| Formula | Symmetry | Case | measured | Functional | Static refractive index in the independent-particle approximation | Δn(ω→0) in the IPA |
|---|---|---|---|---|---|---|
| Zn16ReP7N24 | Pm, #6 | gap: own, wavelength: 589, thickness: 500 | - | r2SCAN with independent particles and r2SCANh's gap, at long wavelengths | 2.26 | 0.036 |
| NaLiCa2Mn2V4(PO4)6 | P1 | gap: HSE06, wavelength: 589, thickness: 500 | - | r2SCAN+U with independent particles and HSE06's gap, at long wavelengths | 1.73 | 0.011 |
| Sn3V4O16 | C2/m, #12 | gap: HSE06, wavelength: 589, thickness: 500 | - | r2SCAN with independent particles and HSE06's gap, at long wavelengths | 2.00 | 0.077 |
| K5LiIn2NHS5 | P1 | gap: HSE06, wavelength: 589, thickness: 500 | - | r2SCAN+rVV10 with independent particles and HSE06's gap, at long wavelengths | 1.93 | 0.048 |
| ordered In1.5Al0.5O3 | R-3, #148 | gap: HSE06, wavelength: 589, thickness: 500 | - | r2SCAN with independent particles and HSE06's gap, at long wavelengths | 1.92 | 0.015 |
| Ba2Cd3O5 | C2/m, #12 | gap: HSE06, wavelength: 589, thickness: 500 | - | r2SCAN with independent particles and HSE06's gap, at long wavelengths | 2.10 | 0.047 |
| Ca14Ac7P6NI28 | P3 | gap: HSE06, wavelength: 589, thickness: 500 | - | r2SCAN with independent particles and HSE06's gap, at long wavelengths | 2.10 | 0.070 |
| Dy3InSe6 | Pnnm, #58 | gap: HSE06, wavelength: 589, thickness: 500 | - | r2SCAN with independent particles and HSE06's gap, at long wavelengths | 2.92 | 0.122 |
| wurtzite gallium monoarsenide | P63mc, #186 | gap: HSE06, wavelength: 589, thickness: 500 | GaAs (F-43m): refractive index 3.5 (near infrared) | r2SCAN with independent particles and HSE06's gap, at long wavelengths | 3.20 | 0.043 |
| Pb3Hf2O10 | Pbcn, #60 | gap: G0W0, wavelength: 589, thickness: 500 | - | r2SCAN with independent particles and G0W0's gap, at long wavelengths | 2.30 | 0.030 |